Simulation summary

crystal  space group  case  method  remark  static dielectric constant
trigonal Al3GaPAs3  P3m1  -  GGA-PBEsol  doubtful  12
monoclinic K3CsFr2Cl6  C2/m  in the Fr2CsK3Br6 lattice  r²SCAN  -  8
rhombohedral SnMg2SiO6  R3  -  GGA-PBEsol  -  11
tetragonal BaNaSF  P4/nmm  +1.2% uniaxial strain parallel to [001]  GGA-PBEsol  -  12
monoclinic AlInSe3  Cc  -  GGA-PBEsol  doubtful  11
Cs2SnCl4IBr  I4mm  -  PBEsol+D3(BJ)-ATM  doubtful  7
rhombohedral TlK2AsBr6  R3  -  GGA-PBEsol  -  20
monoclinic SrBa3I4Br4  Pm  -  r²SCAN  -  10
tetragonal CaRb2Cl2I2  I4/mmm  at p = 4.5 GPa  GGA-PBEsol  -  6
BeHg3S4  P-43m  -  GGA-PBEsol  doubtful  19
monoclinic CuNa5O4  C2/m  -  r²SCAN+D3(BJ)  doubtful  8
anticotunnite Li2S  -  (100)-plane biaxial strain: -1.5%  r²SCAN  -  13